PBEsol ΔSCF on r2SCAN+rVV10 geometries gives a surface Zr atom (bonded to 6 O, and to O of the adsorbate; 1.5 Å below the adsorbate-free surface's top heavy atom) beside the adsorbed product of the step O-Zr(NEtMe)3* + H2O → O-Zr(NEtMe)2(OH)* + HNEtMe (earlier: Zr(NEtMe)4 binds at O-H and loses NEtMe as HNEtMe) on ZrO2(-111) (monoclinic, hydroxylated, bridging OH at 4.5 nm⁻²) (coverage = 0.75/nm2) (remark: its lab check passed, but had no case like this; its calibration, in a metal, may not carry over; the product may have lower forms; less sure for a transition metal in a compound) a Zr 3d5/2 binding energy (referenced to the vacuum level of the adsorbate-free surface, calibrated to one measured line) of 185.78 eV.